We ran HSE06@PBE on a (010)-oriented monoclinic KO3Cl surface (P21/m) (film 14.0 angstroms in thickness) and found that its VBM depth below vacuum is 7.78 eV.

When a (10-10)-oriented 2H-carborundum surface (film thickness: 5.4 Å, termination: H) is calculated with DFT (PBE), the VBM depth below vacuum is 5.06 eV.

We ran DFT (PBE) on a (001)-oriented m-hafnium dioxide surface (film 5.2 angstroms in thickness) (remark: doubtful: the cells may differ in a second way, such as a distortion that only some of them made, so their differences needn't come from the stated change) and found that its VBM depth below vacuum is 7.12 eV.

We ran HSE06@PBE on a (11-20)-oriented MgCd2ZnS4 surface (P3m1) (film 4.0 angstroms in thickness) and found that its VBM depth below vacuum is 7.07 eV.

We ran DFT (PBEsol) on the (10-10) surface of Cu2InGaO4 (P-3m1) (13.6 Å film) and found that its VBM depth below vacuum is 5.05 eV.

When a (11-20)-oriented Ga2AlPAs2 surface (P3m1) (film 7.9 angstroms in thickness) is calculated with PBE+D3(BJ), the VBM depth below vacuum is 5.21 eV.

We ran RPBE on the (001) surface of ZrTiO4 (P21) (15.4 Å film) and found that its VBM depth below vacuum is 3.91 eV.

When a (001)-oriented rutile-type silicon(IV) oxide surface (film 6.7 angstroms in thickness) is calculated with DFT (PBEsol), the VBM depth below vacuum is 6.79 eV. In experiments on SiO2 (amorphous), the ionisation energy is 9.4 eV.

When the (100) surface of In2GaAs3 (Imm2) (8.4 Å film) is calculated with DFT (PBEsol), the VBM depth below vacuum is 4.93 eV.

When a (001)-oriented rocksalt barium monoselenide surface (film 9.9 angstroms in thickness) is calculated with HSE06+D3(BJ), the VBM depth below vacuum is 4.78 eV. In the lab, BaSe (cubic, Fm-3m) shows an ionisation energy of 4.7 eV (298 K, photoelectric threshold).

We ran r2SCAN meta-GGA on a (110) slab of lithium zinc phosphide (thickness of about 14 Å, with substitution of the outermost Li by Cu) and found that its VBM depth below vacuum is 4.84 eV.

We ran DFT (PBE) on a 2D form of In4ICl3 (remark: doubtful) and found that its VBM depth below vacuum is 4.80 eV.

We ran PBE0@PBE on a (11-20)-oriented trigonal lithium metaniobate surface (film 5.1 angstroms in thickness) and found that its VBM depth below vacuum is 7.89 eV.

We ran r2SCAN meta-GGA on a (110)-oriented LaSO surface (Cmce) (film 8.0 angstroms in thickness) and found that its VBM depth below vacuum is 3.94 eV.

When the (110) surface of MgGeAs2 (I-42d) (6.3 Å film) is calculated with DFT-LDA, the VBM depth below vacuum is 5.18 eV.

When a (11-20)-oriented RbScO2 surface (P63/mmc) (film 8.2 angstroms in thickness) is calculated with r2SCAN meta-GGA, the VBM depth below vacuum is 3.02 eV.